Computed values

Calculations on O vacancy near the amorphous Al₂O₃/amorphous InGaZn₄O₇ interface (at a depth of 6.7 Å in amorphous InGaZn₄O₇ from interface 2, with 1 Ga, 1 In and 1 Zn nearest neighbors) with r²SCAN (remark: one site in one model; a metastable level in HSE06; the glass itself may hold the carrier; not converged with the cell's size; a lower structure may be missing; the same calculation in HSE06 missed its lab check) yield a +2/+1 CTL referenced to the VBM of amorphous InGaZn₄O₇ of 1.16 eV.
With HISS, we obtain for oxygen-vacancy–nitrogen complex near the interface of an amorphous HfO₂ film on amorphous InGaZn₄O₇ (in the amorphous HfO₂, 0.2 Å away from interface 1) (remark: one site in one model; a metastable level in HSE06; the glass itself may hold the carrier; the same calculation in HSE06 missed its lab check) a 0/-1 CTL referenced to the VBM of amorphous InGaZn₄O₇ of 2.61 eV.